{"formula": "amorphous In-Ga-Zn oxide (In:Ga:Zn = 4:1:1)", "case": "In atom (bonded to 5 O; 3.98 Å from the defect) (the higher in coupling of 2 such) at an O vacancy (charge 0; the missing O was bonded to 2 In and 1 Ga; nearest metals In at 1.6 Å, In at 1.8 Å, Ga at 2.8 Å, In at 3.2 Å and In at 3.9 Å)", "xc": "LAK on r²SCAN geometries", "remark": "such values missed their lab check, which had only other elements; a learned potential made the glass; includes a lasting rearrangement of the glass", "¹¹⁵In C_Q [MHz]": 234}
{"formula": "CH₃NC(CH₃)O on Ru(10-15)", "xc": "RPBE//rev-vdW-DF2", "remark": "the same calculation in rev-vdW-DF2 missed its lab check", "energy of formation from CH₄(g), NH₃(g), H₂O(g) and H₂(g) [eV]": 2.62}
{"formula": "complex formation in water according to [Ni(H₂O)₆]²⁺ + C₆H₅O₇³⁻ = [Ni(C₆H₅O₇)(H₂O)₃]⁻ + 3 H₂O", "case": "ligand, in any protonation state: citrate", "xc": "PBE0-D3(BJ)/SMD//B3LYP-D4 with 12 explicit outer waters", "remark": "the same calculation in ωB97M-V/SMD missed its lab check; the method's mean absolute error on like measurements is 2.2 log units", "base-10 logarithm of the binding constant K at 25 °C": 15.2}
{"formula": "gas-phase electron–CH₂CN collision process yielding the CHCN⁺ fragment ion, a neutral H atom and 2 free electrons", "case": "parent molecule: cyanomethyl radical", "xc": "ωB97M-V//ωB97X-D3(BJ)", "remark": "not checked against measurements", "thermochemical threshold at 0 K [eV]": 15.01}